DFT results

We ran r²SCAN+rVV10 on a surface Ge atom (bonded to 3 Ge, and to O of the adsorbate; 0.7 Å below the adsorbate-free surface's top heavy atom) beside intact adsorbed EtOH on p(2×2) asymmetric-dimer reconstruction of clean Ge(100) (adsorbed at an areal density of 0.78/nm²) and found that its shortest Ge-Ge bond distance is 2.47 Å, its Ge-Ge bond length (max) is 2.56 Å and its Ge–O bond length to the adsorbate is 2.12 Å.